Computed values

Formula; Space group; Theory; Remark; Result
Zn2(AsO4)(OH); Pnnm, no. 58; r2SCAN; -; "average second-order on-site IFC of Zn atoms 153 N/m; average second-order on-site IFC of H atoms 286 N/m; average second-order on-site IFC of As atoms 777 N/m; average second-order on-site IFC of O atoms 289 N/m"
Sr2Ag3RuO6; C2/m; r2SCAN; has imaginary modes; "min. phonon freq. (imag. as negative) -29 cm-1; highest lattice vibrational frequency 679 cm-1"